First-principles data

Crystal  Symmetry  System  Method  Remark  Result
C4H12F4O2Te2Sn2  P-1  -  rVV10  -  hole conductivity effective mass (directional harmonic mean) 3.971 m_0; polycrystalline shear modulus in the Voigt-Reuss-Hill approximation 6.76 GPa; VRH Young's modulus 17.80 GPa; Poisson's ratio (Voigt–Reuss–Hill average) 0.317
C4H9Cl2F3O3PSeSb  P21/c  -  rVV10  doubtful: two programs disagree under rVV10  hole conductivity effective mass (directional harmonic mean) 2.481 m_0
ordered Cd<sub>0.25</sub>Hg<sub>0.75</sub>Se<sub>0.5</sub>Te<sub>0.5</sub>  Cmm2, orthorhombic  -  TASK  doubtful: the gap is so narrow that the bands may be inverted  hole conductivity effective mass (directional harmonic mean) 0.069 m_0
Rb<sub>3</sub>TaTe<sub>4</sub>  I-43m, cubic  -  optB86b-vdW  -  hole conductivity effective mass (directional harmonic mean) 0.869 m_0
Ba<sub>2</sub>HgSe<sub>2</sub>F<sub>2</sub>  P-4m2, tetragonal  -  MS0  -  hole conductivity effective mass (directional harmonic mean) 0.681 m_0
BaAl<sub>4</sub>O<sub>7</sub>  C2/c, monoclinic  +3.6% strain along the [001] axis, no transverse cell relaxation  DFT-r2SCAN  doubtful  hole conductivity effective mass (directional harmonic mean) 2.093 m_0
ordered Mg<sub>0.25</sub>Hg<sub>0.5</sub>Zn<sub>0.25</sub>Te  P-4m2, tetragonal  under uniaxial strain of +1% in the [001] direction  r2SCAN+rVV10+SOC  -  hole conductivity effective mass (directional harmonic mean) 0.106 m_0
LuBiH<sub>2</sub>O<sub>2</sub>S<sub>2</sub>  Pm, monoclinic  -  HLE16  doubtful  hole conductivity effective mass (directional harmonic mean) 1.663 m_0
Ga<sub>2</sub>AlP<sub>3</sub>  Cm, monoclinic  2 GPa  DFT-r2SCAN  -  hole conductivity effective mass (directional harmonic mean) 0.337 m_0
orthorhombic-I HfO<sub>2</sub>  Pbca, orthorhombic  -  AK13  -  hole conductivity effective mass (directional harmonic mean) 2.494 m_0
K<sub>2</sub>CaSnO<sub>4</sub>  P2/m, monoclinic  -  DFT-PBEsol  doubtful  hole conductivity effective mass (directional harmonic mean) 1.239 m_0
KInBr<sub>3</sub>  R3, rhombohedral  -  r2SCAN+D3(BJ)  -  hole conductivity effective mass (directional harmonic mean) 1.152 m_0